harmonic transition-state theory on optB88-vdW//rev-vdW-DF2 gives the reaction Si3H8* → SiH3SiH2SiH2* + H* on Co/Si-terminated CoSi(100) precovered with 2.6 acac per nm² (1.56 nm² cell, acac: acetylacetonate) (remark: the same calculation in rev-vdW-DF2 missed its lab check on clean surfaces' barriers) a 300 °C reverse rate constant per site at unit coverages, log10(k/s⁻¹) of 11.3 and a common logarithm of the reaction probability per surface collision from the gas phase at 300 °C, layer blocking not included of 0.0.
harmonic transition-state theory on r2SCAN+rVV10//rev-vdW-DF2 gives the reaction Rh(CF3C(O)CC(CF3)O)(CO)2* → Rh(CO)2* + CF3C(O)CC(CF3)O* on Rh(111) (remark: the same calculation in rev-vdW-DF2 missed its lab check on barriers; a ligand is bound by another atom than usual; the saddle has no imaginary mode on a rigid slab; the barrier may be far too high, as the path may not begin at the reactant's lowest pose; the slab's lower magnetic state isn't used) a 300 °C reverse rate constant per site at unit coverages, log10(k/s⁻¹) of 9.8.
harmonic transition-state theory on r2SCAN+rVV10//rev-vdW-DF2 gives the reaction HCl* → Cl* + H* on Si/Ti-terminated C54-TiSi2(131) (axes a < b < c) (remark: the same calculation in rev-vdW-DF2 missed its lab check on barriers; no saddle, as the path falls straight to the products; a reactant or product has no intact minimum) a 300 °C reverse rate constant per site at unit coverages, log10(k/s⁻¹) of -5.0.
harmonic transition-state theory on RPBE//rev-vdW-DF2 predicts that the reaction Si2H6* → 2 SiH3* on Si-terminated PtSi(011) (axes b < a < c) precovered with 5.1 F per nm² (1.58 nm² cell) (remark: only an estimate, as no saddle converged) has a 300 °C reverse rate constant per site at unit coverages, log10(k/s⁻¹) of -6.8 and a common logarithm of the reaction probability per surface collision from the gas phase at 300 °C, layer blocking not included of -27.9.
harmonic transition-state theory on RPBE//rev-vdW-DF2 predicts that N₂O(ad) → N₂(ad) + O(ad) on Cp/Mo(110) (Cp precoverage 2.3 × 10¹⁴ cm⁻²) (1.75 nm² cell) has a 300 °C reverse rate constant per site at unit coverages, log10(k/s⁻¹) of -11.0 and a common logarithm of the reaction probability per surface collision from the gas phase at 300 °C, layer blocking not included of 0.0.
harmonic transition-state theory on optB88-vdW//rev-vdW-DF2 gives H transfer from adsorbed HCHO to the surface, leaving adsorbed HCO, on Ru(0001) already bearing 1.9 MeCp ligands per square nanometer (1.59 nm² cell) (remark: the same calculation in rev-vdW-DF2 missed its lab check on clean surfaces' barriers; an adsorbed state may be short-lived) a 300 °C reverse rate constant per site at unit coverages, log10(k/s⁻¹) of 7.0.
harmonic transition-state theory on rev-vdW-DF2 predicts that Al(C₂H₅)₃* + RuCl₄* → Al(C₂H₅)₃Cl* + RuCl₃* on RuAl(110) (Al/Ru termination) (remark: this method missed its lab check on barriers; a bond is so stretched that an adsorbate may be little more than its pieces; close to its periodic image, so may depend on the cell's size; the path's real top is probably higher; only an estimate, as no saddle converged; further bonds break past the saddle) has a 300 °C reverse rate constant per site at unit coverages, log10(k/s⁻¹) of 5.4.
harmonic transition-state theory on rev-vdW-DF2 gives SiH₃Cl* dissociation into SiH₂Cl* and H* on the Si-terminated (112) surface of tetragonal MoSi₂ with 19.4 preadsorbed Mo atoms per nm² (1.24 nm² cell) (remark: this method missed its lab check on clean surfaces' barriers; an adsorbed state may be short-lived; the path may rise further; only an estimate, as no saddle converged) a 300 °C reverse rate constant per site at unit coverages, log10(k/s⁻¹) of -8.7.
harmonic transition-state theory on rev-vdW-DF2 gives cleavage of Si₃H₈* into SiH₃SiH₂SiH₂* and H* on CsCl-structured RuSi(110) with Ru/Si termination and 7.2 preadsorbed Cl per nm² (0.97 nm² cell) (remark: this method missed its lab check on clean surfaces' barriers; the surface itself rearranges; the layer rearranges into a higher form than its reference, and a lower one may exist; the barrier may be too high, as the path starts above the reactants' lowest state; the saddle has no imaginary mode on a rigid slab; the saddle is mainly another motion than the bond's breaking) a 300 °C reverse rate constant per site at unit coverages, log10(k/s⁻¹) of 12.6.
harmonic transition-state theory on optB88-vdW//rev-vdW-DF2 gives the reaction Ta(NH3)Cp(CO)2* → Ta(NH2)Cp(CO)2* + H* on N-terminated ε-TaN(10-11) (remark: the same calculation in rev-vdW-DF2 missed its lab check on barriers) a 300 °C reverse rate constant per site at unit coverages, log10(k/s⁻¹) of -5.6.
harmonic transition-state theory on r2SCAN+rVV10//rev-vdW-DF2 gives the reaction Si₂H₆* → SiH₃SiH₂* + H* on Si-terminated TaSi₂(101̄2) precovered with 7.9 CH₃ per nm² (1.53 nm² cell) (remark: the same calculation in rev-vdW-DF2 missed its lab check on clean surfaces' barriers; the surface itself rearranges; the layer rearranges into a higher form than its reference, and a lower one may exist; an adsorbed state may be short-lived; the layer has a lower arrangement that the search missed; the barrier may be too low, as DFT didn't follow the whole path) a 300 °C reverse rate constant per site at unit coverages, log10(k/s⁻¹) of -0.5.
harmonic transition-state theory on r2SCAN+rVV10//rev-vdW-DF2 gives the elementary step CH₂N* → CH₂* + N* at the Si/Ti-terminated (0001) surface of Ti₅Si₃ (remark: the same calculation in rev-vdW-DF2 missed its lab check on barriers; run without spin, with rev-vdW-DF2's change with spin added; the program warned about an electronic state; an adsorbed atom has sunk below the surface) a 300 °C reverse rate constant per site at unit coverages, log10(k/s⁻¹) of -22.6.
harmonic transition-state theory on r2SCAN+rVV10//rev-vdW-DF2 gives the reaction CH3NC(CH3)N* → CH3CNCH3* + N* on Sc/Si-terminated ScSi(010) (axes c < a < b) (remark: the same calculation in rev-vdW-DF2 missed its lab check on barriers) a 300 °C reverse rate constant per site at unit coverages, log10(k/s⁻¹) of 7.8.
harmonic transition-state theory on r2SCAN+rVV10//rev-vdW-DF2 gives the surface step SiH₂Cl₂* → SiH₂Cl* + Cl* on the Ni termination of δ-Ni₂Si(100) (cell axes b < a < c) covered beforehand with 2.9 PF₃ per nm² (1.05 nm² cell) (remark: the same calculation in rev-vdW-DF2 missed its lab check on clean surfaces' barriers; the layer rearranges into a higher form than its reference, and a lower one may exist; the barrier may be too low, as DFT didn't follow the whole path) a 300 °C reverse rate constant per site at unit coverages, log10(k/s⁻¹) of 2.1 and a common logarithm of the reaction probability per surface collision from the gas phase at 300 °C, layer blocking not included of 0.0.
harmonic transition-state theory on r2SCAN+rVV10//rev-vdW-DF2 gives the reaction Al(Me-amd)I2* → AlI2* + Me-amd* on Al/Cu-terminated θ-CuAl2(101) (Me-amd: N,N'-dimethylacetamidinate) (remark: the same calculation in rev-vdW-DF2 missed its lab check on barriers; a lower minimum than the products' lies just after the saddle) a 300 °C reverse rate constant per site at unit coverages, log10(k/s⁻¹) of 13.1.
harmonic transition-state theory on r2SCAN+rVV10//rev-vdW-DF2 predicts that Hf(CH₃)* + H* → Hf* + CH₄* on Si-terminated HfSi(210) (axes b < c < a) (remark: the same calculation in rev-vdW-DF2 missed its lab check on barriers; the saddle is only one stage's, and another may be higher; DFT didn't follow the whole path) has a 300 °C reverse rate constant per site at unit coverages, log10(k/s⁻¹) of 11.7.